compound & space group & theory & remark & E$_{f}$ [eV/atom] \\
\hline
CoPd$_{2}$Ni$_{4}$ & R3m & r²SCAN & - & 0.08 \\
Ti5GeSb2 & I4/mcm & LDA & doubtful: it includes the strain energy of another functional's geometry & -0.66 \\
AlGaSb2O8 & Cm & LDA & doubtful: it includes the strain energy of another functional's geometry & -2.04 \\
TaMo$_{2}$WS$_{8}$ & Imm2 & r2SCAN+D3(BJ) & - & -1.08 \\